Crystal; Space group; Case; Theory; Remark; Result
amorphous oxide of In and Zn in the atomic ratio 1:5; -; "Zn atom (bonded to 4 O; 3.49 Å from the defect) at an O vacancy holding two H (charge +2; as one H on metal and a hydroxyl; the missing O was bonded to 1 In and 3 Zn; nearest metals Zn at 1.9 Å, Zn at 2.2 Å, In at 2.3 Å, Zn at 2.8 Å and Zn at 3.1 Å)"; HSE06 on r2SCAN geometries; "such values missed their lab check; a learned potential made the glass"; ⁶⁷Zn quadrupolar coupling constant C_Q 13.9 MHz
zinc oxide; -; lithium interstitial (Li_{i}), charge +1, atom: Zn with 4 O at 1.90 to 2.05 Å and 1 Li at 2.40 Å, 2.4 Å from the defect; r2SCAN ΔSCF; such values missed their lab check, which had only other elements; "Zn 2p core-level binding energy shift from the defect-free crystal 0.73 eV; initial-state contribution to the Zn 2p core-level shift relative to the perfect crystal 0.81 eV; final-state contribution to the Zn 2p core-level shift relative to the perfect crystal -0.08 eV"
cubic boron nitride; #216; substitutional molybdenum on the boron site (MoB), q = +1, S = 2/2, without phonon–carrier scattering, n_def = 1×10²⁰ cm⁻³; r2SCAN + T-matrix and Boltzmann transport; "this method missed its lab check on dopants that give free carriers; leaves out scattering by the defect's spin or reorientation"; "mean inverse phonon lifetime at 3 THz from the defect mass difference alone 1.5 ns⁻¹; mean inverse phonon lifetime at 4 THz from the defect mass difference alone 6.6 ns⁻¹; mean inverse phonon lifetime at 6 THz from the defect mass difference alone 150 ns⁻¹; mean inverse phonon lifetime at 8 THz from the defect mass difference alone 520 ns⁻¹; mean inverse phonon lifetime at 12 THz from the defect mass difference alone 78 ns⁻¹; mean inverse phonon lifetime at 16 THz from the defect mass difference alone 60 ns⁻¹"
polar Pca2₁ Hf0.5Zr0.5O2 containing Gd on 6.25% of cation sites together with compensating O-site vacancies on 1.56% of O sites; -; film constrained in plane to the (001) net of the polar phase, biaxially strained by -2%, own lowest-energy orientation, alloy modeled by one Hf15Zr15Gd2O63 SQS; r2SCAN+rVV10; "not checked against measurements; 4f levels left out"; theoretical Eg (counting any defect levels) 3.82 eV
hexagonal ScRu6P4; #187; cell and coordinates from the r²SCAN meta-GGA; LAK + Boltzmann transport with a constant relaxation time; "the same calculation in r2SCAN missed its lab check on Hall coefficients for a constant mean free path; a component's sign depends on the scattering that is assumed; so anisotropic that a polycrystal's value can lie far from the mean"; "low-field ordinary Hall constant at 295 K for a field applied along the a direction (positive if hole-like) -1.24 ×10⁻¹⁰ m³/C; ordinary weak-field Hall coefficient at 295 K with the field along the c axis (negative for electron-like carriers) 4.76 ×10⁻¹⁰ m³/C; ordinary RH at 295 K (low-field limit, directional average, negative if electron-like) 0.762 ×10⁻¹⁰ m³/C"
OH-covered β-Ga2O3(010) with 5.8 terminal OH nm⁻² and 5.8 bridging OH nm⁻²; -; band of the O-H stretch of hydrogen-bonded OH bonded to Ga (2 modes per cell), supercell cross-section 1.4 nm²; r2SCAN+rVV10; "such values missed their lab check in r2SCAN+rVV10; noisy force constants; rough for a hydrogen-bonded group"; anharmonic frequency (Morse estimate) 3339 cm^-1
Si(100)-(2×1) passivated with one H per dimer atom (two per dimer); -; "etch step (*Si)2(*SiH)GeF + HF(g) → (*Si)(*SiH)GeF2 + *SiH (HF breaking the Ge-Si back bond; Ge in place of the reacting Si atom), 1.18 nm^2 surface supercell"; transition-state theory on r2SCAN+rVV10; this method missed its lab check on barriers; "lg(r/s⁻¹) per free surface site at 25 °C, starting from the gas at a pressure of 1 Torr -17.4; lg(r/s⁻¹) per free surface site at 250 °C, starting from the gas at a pressure of 1 Torr -8.6; lg(r/s⁻¹) per free surface site at 600 °C, starting from the gas at a pressure of 1 Torr -3.8; common logarithm of the elementary-step rate constant in s⁻¹ at 25 °C, referenced to the adsorbed state -16.3; common logarithm of the elementary-step rate constant in s⁻¹ at 250 °C, referenced to the adsorbed state -3.9; common logarithm of the elementary-step rate constant in s⁻¹ at 600 °C, referenced to the adsorbed state 2.8"
Hf(NMe2)4 adsorbed on GaN(0001), with NH2 on three in four of the top Ga atoms and NH3 on the rest; -; molecular adsorption, coverage 0.95 nm⁻²; HSE06-D3//r2SCAN+rVV10; "not checked against measurements; the slab has an unscreened polarization field"; adsorption energy (negative if bound) -0.77 eV
an extra In atom in amorphous sp²-bonded BN; -; charge +3, Fermi level at mid-gap, mean over cells' lowest sites; r2SCAN+rVV10 on r2SCAN geometries; "not checked against measurements; the glass is a bond-switching model; the glass settled further in some cells; charge or spin leaves the guest in some cells; an electronic state is unsure"; "solution energy referenced to bulk In 4.41 eV; solution energy referenced to the isolated In atom 1.77 eV"
reaction Rh(acac)(CO)2* + H* → Rh(CO)2* + Hacac* on Si-terminated MnP-type RhSi(011) (axes b < a < c); -; Hacac: acetylacetone (enol), acac: acetylacetonate; r2SCAN+rVV10//rev-vdW-DF2; "the same calculation in rev-vdW-DF2 missed its lab check; only an estimate, as no saddle converged"; energy barrier measured from the isolated adsorbed reactants 0.80 eV
CaTl3; Pm-3m; r2SCAN structure; HSE06 + Boltzmann transport with a constant mean free path; not checked against measurements; "three-axis-averaged transverse orbital Δρ/ρ(0) at Bℓ = 100 T nm (ℓ the mean free path) 2.3 %; three-axis-averaged transverse orbital Δρ/ρ(0) at Bℓ = 1000 T nm (ℓ the mean free path) 51 %; orbital LMR at B × MFP = 100 T nm (mean of three axes) 1.1 %; orbital LMR at B × MFP = 1000 T nm (mean of three axes) 17 %"
hexagonal cobalt; #194; unsupported 0.49-nm-thick nanosheet with (11-20) faces, made, d = 4 ML, current parallel to [1-100], T = 300 K; r2SCAN on rescaled PBEsol geometries; not checked against measurements; "ballistic conductance per unit width at E − EF = -0.2 eV 7.60 G₀/nm; ballistic conductance per unit width at E − EF = -0.1 eV 7.65 G₀/nm; ballistic conductance per unit width at E − EF = +0.1 eV 6.89 G₀/nm; ballistic conductance per unit width at E − EF = +0.2 eV 7.90 G₀/nm"
low-density a-InGaZnO4 (ρ = 4.75 g/cm³); -; O atom (bonded to 1 In, 1 Ga and 1 Zn at 1.80 to 2.10 Å), non-defective cell, melt-quench realization 2; HSE06 on r2SCAN geometries; "such values missed their lab check; a learned potential made the glass"; C_Q (e²qQ/h) of ¹⁷O 3.56 MHz
the reactant complex of the gas-phase protolysis ZrCl4 + N2H4 → Zr(NH2NH)Cl3 + HCl; -; singlet; PBE0-D3(BJ)//ωB97X-D3(BJ); not checked against measurements; H − H(separated reactants) at 298 K -103.8 kJ/mol
otherwise H-covered 4H-SiC(0001) with bilayer steps; -; "reaction C2H2(g) → C2H2* (addition to dangling bonds; one C atom bonds to each site) at two neighbouring atoms of a step's edge (bare C and bare C), 2.62 nm² cell"; HSE06-D3(BJ)//r2SCAN+rVV10; not checked against measurements; "precursor-state adsorption energy before reaction (negative = bound) -0.26 eV; ΔE_rxn from the separated reactants to the product -4.37 eV"
adsorbed CC(O)O on Ir(111); -; -; rev-vdW-DF2; -; "net QTAIM charge on the adsorbate -0.77 e; Δφ on adsorption at 1.03 nm² per adsorbate 0.80 eV; highest unscaled harmonic adsorbate frequency ω_max 1735 cm^-1"
the product complex of the gas-phase ligand exchange Ni(CH2CHCH2)Cp + Si2H6 → NiHCp + CH2CHCH2SiH2SiH3; -; singlet; ωB97X-D3(BJ); -; "r_Ni–C (bond cleaved in the reaction) 3.36 angstrom; Ni-C MBO (bond broken on reaction) 0.00; r_Si–H (bond cleaved in the reaction) 1.85 angstrom; Si-H MBO (bond broken on reaction) 0.33; d(Ni–H) for the bond formed by the reaction 1.45 angstrom; nickel-hydrogen bond order from Mayer analysis for the bond that the reaction forms 0.59"
elementary step CHCHCHCHCHO* + O* → CHCHCCHCHO* + OH* on Cu(111); -; -; r2SCAN+rVV10//rev-vdW-DF2; the same calculation in rev-vdW-DF2 missed its lab check; energy barrier measured from the isolated adsorbed reactants 0.89 eV
reaction ZnCl(O2CH)(g) + e⁻ → Zn(O2CH)⁺(g) + Cl(g) + 2e⁻; -; -; PBE0-D3(BJ)//ωB97X-D3(BJ); not checked against measurements; thermodynamic threshold energy at 0 K 12.65 eV
GeS2 glass; -; reaction Ge-S + HF → Ge-F + H-S of one molecule with one Ge-S bond, one scissile bond of 2.25 Å selected for a low-lying transition state, with 4 S around the target Ge and 2 Ge around the leaving S, whose other bond is at 104° to it; PBE0-D3(BJ) on r2SCAN+rVV10 geometries; "not checked against measurements; a learned potential made the glass; other bonds change too; includes a lasting rearrangement of the glass"; energy of the molecular precursor state relative to the gas-phase molecule plus the empty glass -0.02 eV
pristine (0001) facet of Ru; -; ordered monolayer of the alkyne C14H26 (R-C≡CH → RCC* + ½ H2, R = dodecyl), 4.54 × 10¹⁴ molecules/cm², 2 per cell; optB88-vdW on rev-vdW-DF2 geometries; not checked against measurements; monolayer formation energy per molecule from the uncoated substrate and the vapor (negative values favorable) -3.61 eV
reaction Cu(hfac)2* → Cu(CF3C(O)CC(CF3)O)(hfac)* + H* on Al-terminated θ-CuAl2(001) precovered with 3.8 CH3 per nm²; -; 1.83 nm² cell, hfac: hexafluoroacetylacetonate; optB88-vdW//rev-vdW-DF2; "the same calculation in rev-vdW-DF2 missed its lab check on clean surfaces' barriers; the surface itself rearranges; the search may have missed a lower arrangement of the layer; it binds differently on the clean surface"; ETS(covered) − ETS(clean), both relative to the gas phase 0.64 eV
Si-O bond breaking by NH3(aq) in SiO2 modeled as a SiF3-OSiH3 cluster; -; with 3 extra explicit water molecules and 1 M etchant, via an associative route; PBE0-D3(BJ)/SMD//B3LYP-D4; "this method missed its lab check; no saddle was found, so a constrained structure stands in for it"; activation free energy from the separated reactants to the first transition state (Si–O bond formation) at 25 °C 36.1 kJ/mol
phosphosilicate glass with one P to eight Si (modelled as Si32P4O74); -; reaction Si-O + HBr → Si-Br + H-O of one molecule with one Si-O bond, mean over 3 typical bonds; PBE0-D3(BJ) on r2SCAN+rVV10 geometries; "the same calculation in r2SCAN+rVV10 missed its lab check on reaction energies; the glass is a bond-switching model; at some sites the attacked bond doesn't fully break"; net reaction energy E_rxn (reference: molecule in vacuum and empty glass matrix, negative values favorable) 1.06 eV
an isolated pair of neutral Ca and Sc atoms; -; lowest electronic state found, the interaction energy over the bare nuclei's repulsion; scalar-relativistic r2SCAN; not checked against measurements; "screening function at r = 1.8 Å 0.00109; screening function at r = 2 Å 0.000557; screening function at r = 2.2 Å 0.000250; screening function at r = 2.4 Å 7.44e-05; screening function at r = 2.6 Å -0.000133; screening function at r = 2.8 Å -0.000266"
amorphous oxide of Ga and Zn in the atomic ratio 1:1; -; "O atom (bonded to 3 Ga; 2.84 Å from the defect) at an O vacancy holding two H (charge +2; as one H on metal and a hydroxyl; the missing O was bonded to 2 Ga and 1 Zn; nearest metals Ga at 1.7 Å, Ga at 2.1 Å, Zn at 2.2 Å, Zn at 3.3 Å and Zn at 3.5 Å)"; HSE06 on r2SCAN geometries; "such values missed their lab check; a learned potential made the glass"; C_Q (e²qQ/h) of ¹⁷O 6.05 MHz
added Al atom in a-Ti38B25N37; -; starting positions at the largest voids, after relaxation, mean over sites; r2SCAN meta-GGA; a learned potential made the glass; "Bader charge of Al at the saddle point of the lowest-barrier hop 1.91 e; Bader atomic volume of Al at the saddle point of the lowest-barrier jump 7.2 Å^3; magnetic moment of Al at the easiest hop's saddle 0.0 μ_B; dNN(Al) at the saddle point of the lowest-barrier hop 1.86 angstrom"
an isolated pair of neutral Ge and Sr atoms; -; lowest electronic state found, head-on collision, by centre-of-mass energy; scalar-relativistic MP2; not checked against measurements; "distance of closest approach at 1000 eV 0.614 angstrom; distance of closest approach at 3000 eV 0.4299 angstrom"
clean TiN(100) surface; -; "reaction [C4H9S]* + MoO2Br2 → Br* + [C4H9S]MoO2Br at a full inhibitor layer of butanethiol (bound by BuSH → C4H9S* + ½ H2; 5.6 per nm²), in-plane cell area 1.78 nm², pressure of the gas 10 Pa"; transition-state theory on rev-vdW-DF2//r2SCAN+rVV10; "not checked against measurements; from a constrained structure, not a true saddle; other bonds change too; the reference layer relaxed to a lower form; the top may be a constrained point on the way into the layer; with estimated vibrations"; "log10 of the site-normalised net rate (s⁻¹) at 250 °C, parallel reactions not considered -18.4; log10 of the site-normalised net rate (s⁻¹) at 400 °C, parallel reactions not considered -14.4; log10 of the site-normalised net rate (s⁻¹) at 550 °C, parallel reactions not considered -11.9"
polar Pca2₁ Hf0.5Zr0.5O2 containing Ga on 6.25% of cation sites together with compensating O-site vacancies on 1.56% of O sites; -; film constrained in plane to the (111) net of the polar phase, biaxially strained by 0%, own lowest-energy orientation, alloy modeled by one Hf15Zr15Ga2O63 SQS; r2SCAN+rVV10; -; "effective coordination number of O 3.3; mean bond length at O sites 2.121 angstrom"
Cu in bcc Mo (at the Σ7 (321)[-111] STGB); -; substitutional solute on the Mo site, 5.38 atoms nm⁻²; r2SCAN meta-GGA; -; "minimum Cu-Mo internuclear distance 2.43 angstrom; minimum Cu–Cu separation 2.73 angstrom; q_Bader(Cu solute) -0.54 e; GB expansion along the plane normal, referenced to the clean GB -0.29 angstrom"
a free-standing (001) film of 6 cation layers cut from antipolar orthorhombic (Pbca) Hf0.5Zr0.5O2; -; indexed on a 10.0 × 5.2 × 5.1 Å cell, Hf and Zr in alternate planes, with 5 H2O taken up on each face per 53 Å² cell; r2SCAN+rVV10; not checked against measurements; "energy above the monoclinic bulk (space group P21/c), with H2O referenced to the free molecule at 0 K -81.5 meV per cation; energy of the parent bulk crystal relative to the bulk monoclinic (P21/c) phase 22.0 meV per cation"